revPBE0 run on CdZn3SSeTe2 [Cm, no. 8] finished: bulk elastic modulus = 51 GPa
BEEF-vdW run on Y2TeSe [R3m, no. 160], -1.5% uniaxial strain along [11-20] (remark: doubtful) finished: avg. Fermi velocity v_F = 2.854 10⁵ m/s
MACE-MPA-0 (machine-learned potential) run on Ga2FeTe4 [P-42m, no. 111] (remark: not the ground state) finished: c44 = 24.98 GPa, ν_VRH = 0.277, polycrystalline longitudinal elastic wave velocity v_l = 3.283 km/s, transverse elastic wave velocity in the polycrystal = 1.824 km/s, Debye characteristic temperature from elastic data = 192.1 K
r2SCAN meta-GGA run on Cd2OS [Pnma, no. 62] finished: length of lattice vector a = 5.912 Å, unit-cell parameter b = 3.707 Å, lattice constant c = 13.82 Å, volumetric mass density = 5.985 g/cc, mean nearest-neighbour (NN) spacing = 2.270 Å
TM run on ZnCaOTe [P6_3mc, no. 186] finished: formation energy from the elements = -1.60 eV atom⁻¹
r2SCAN meta-GGA run on Zn2STe [R3m, no. 160], +1.8% shear strain between [0001] and [1-100] finished: frequency of the lowest Γ-point optical mode (negative values denote imaginary frequencies) = 36.86 cm^-1
DFT (PBEsol) run on Cd4SSe3 [Pm, no. 6], -0.8% biaxial strain in the (001) plane (remark: without LO-TO splitting) finished: highest optical phonon frequency at Γ = 267 cm^-1
TPSS run on scandium orthovanadate (ScVO4) [P2/c, no. 13] (remark: doubtful: it includes the strain energy of another functional's geometry) finished: relative total energy (I41/amd phase taken as zero) = 33.33 meV per atom